Simulation summary

Task: estimate the DD-PBE0 on HSE06 geometries result for a complex of a lithium dopant on an aluminum site and a sulfur dopant on a nitrogen site (Li(Al)–S(N)) in aluminum nitride (charge 0, spin 1/2, about Cs symmetry, nucleus: Al with 4 N at 1.87 to 1.90 Å, 1.9 Å from the atom with the most spin, mean of 2 alike).
Answer: quadrupole coupling eQVzz/h of ²⁷Al 5.51 MHz and net spin on the atom (in its Voronoi cell) -0.002 electrons

Task: estimate the PBEsol on HSE06 geometries result for N on O's site next to interstitial Cu in α-Al2O3 (R-3c) (charge +1, spin 1/2, about C1 symmetry, nucleus: Al with 5 O at 1.87 to 1.98 Å and 1 N at 1.99 Å, 3.6 Å from the atom with the most spin).
Answer: quadrupole coupling eQVzz/h of ²⁷Al -4.27 MHz and net spin on the atom (in its Voronoi cell) 0.011 electrons